According to r²SCAN+rVV10, the CaMg2N2(0001)/CaMg2Bi2(0001) interface has a work of separation W_sep of 0.96 J m⁻², a closest atomic contact across the interface of 2.12 Å and an interfacial dipole shift of -0.98 eV.

According to DFT-r2SCAN, interfacial Cu_i in Si0.5Ge0.5/Si(111) (0.65×10¹⁴ cm⁻²) (remark: another sort of site lies lower; the alloy is an ordered stand-in) has an energy change on moving the impurity from bulk silicon to the interface of 0.00 eV and an E(solute at interface) − E(solute in bulk Si0.5Ge0.5) of -0.25 eV.

According to r²SCAN with HSE06 band edges, Fe on ZnO(0001) (remark: this method failed its lab check) has an n-SBH of 0.10 eV and a p-SBH of 2.40 eV.

At the a dielectric-dependent hybrid + SOC level, the β-AlGaO3/β-Al1.25In0.5Ga0.25O3 interface, pseudomorphic on β-Ga2O3(001) (remark: this method failed a lab check: barrier for holes) shows a valence-band offset (β-AlGaO3 minus β-Al1.25In0.5Ga0.25O3) of -0.003 eV.